Formula	Case	Method	Remark	ω<sub>harm</sub> [1/cm]
a-SiO<sub>2</sub> (4.1 OH/nm²)	band of the scissor of CH2 bonded to C and N (mixed with the antisymmetric deformation of CH3 bonded to C; one mode per cell) at the reacting site after the step O-H* + SiMe3(NEt2) → O-SiMe2(NEt2)* + CH4, cell covering 1.5 square nanometres	rev-vdW-DF2	such values missed their lab check in r2SCAN+rVV10; one small patch, and a learned potential made the glass; the product may have lower forms	1436